At the PBEsol level, Ge₃N₄ in No. 220 (remark: doubtful: it includes the strain energy of another functional's geometry) shows an energy relative to the P63/m phase of 45.48 meV per atom.

At the PET-OMAD-S+D3(BJ) (machine-learned potential) level, willemite-II N₄Si₃ shows an energy relative to the P63/m phase of 62.84 meV per atom.